Simulation summary

Task: estimate the CCSD(T)//ωB97X-D3(BJ) result for the gas-phase ion-pair formation e⁻ + SnMe(OH)3 → Sn(OH)3⁻ + CH3⁺ + e⁻ (remark: not checked against measurements).
Answer: thermochemical reaction threshold ΔE(0 K) 9.75 eV

Task: estimate the PBE0-D3(BJ) result for the gas-phase reaction WCl5(SMe2) → WCl5 + Me2S (remark: this method missed its lab check; spin-orbit coupling is treated only roughly).
Answer: enthalpy of bond dissociation at 298 K 97.4 kJ mol⁻¹ and reaction entropy ΔS_r (298 K, 1 bar) 167 J/(mol K)

Task: estimate the PBEsol + defect scattering theory result for substitutional silicon (Si_Ag) in silver (Ag) (Fm3̄m).
Answer: Δρ_0/c in the dilute limit 4.96 μΩ cm per at.%

Task: estimate the ωB97M-V//r2SCAN+rVV10 result for Cl₂ on the Si(100)-(2×1):F surface, one F on every dimer atom (coverage 0.85 per nm², reacted: split into 2 × Cl (on Si), 1 Cl-Cl bond opened) (remark: not checked against measurements; other products may be lower).
Answer: adsorption energy of the reacted state relative to the gas-phase molecule (negative if exothermic) -3.99 eV

Q: What does RPBE//rev-vdW-DF2 give for the reaction SiClOH* → OH* + SiCl* on Ru/Si-terminated CsCl-type RuSi(110) (remark: not checked against measurements)?
A: The reaction energy for separately adsorbed reactants and products is 0.71 eV.

Q: What does optB88-vdW//r2SCAN+rVV10 give for the reaction [C5H9O2]* + Ru(EtCp)2 → EtCp* + [C5H9O2]Ru(EtCp)* (Ru(EtCp)2 = bis(ethylcyclopentadienyl)ruthenium) at a full inhibitor layer of pivalic acid (bound by tBuCOOH → C5H9O2* + ½ H2; 3.9 per nm²) on bare (100) face of TiN (in-plane cell area 1.78 nm²) (remark: not checked against measurements; from a constrained structure, not a true saddle; the reference layer relaxed to a lower form)?
A: The apparent activation energy relative to the separated reactants is 9.61 eV.

Task: estimate the r2SCAN ΔSCF on r2SCAN+rVV10 geometries result for a C atom (bonded to H, N and 2 C; C-N 1.45 Å, C-C 1.52 to 1.53 Å) of gaseous N,N'-diisopropyl-N'',N''-dimethylguanidine (Hguan) (in the isolated-molecule limit).
Answer: C 1s BE (vs. E_vac, one-point calibration to experiment) 290.84 eV, C 1s core-level shift with respect to C bound to 4 H atoms in gaseous CH₄ 0.00 eV, initial-state contribution to the carbon 1s chemical shift from carbon with 4 bonded hydrogen neighbours in CH₄ vapour 1.18 eV and final-state contribution to the C 1s core-level shift relative to C bonded to 4 H in gas-phase CH₄ -1.18 eV

Q: What does DFT-HSE06 give for interstitial As in rhombohedral BaTiO3 (R3m) (remark: a lower state may be missing; an unsure finite-size correction; the host's gap is unsure; this method missed its lab check)?
A: The transition level (3+/5+) above E_v is 1.37 eV and the transition level (3+/5+) below E_c is 2.92 eV.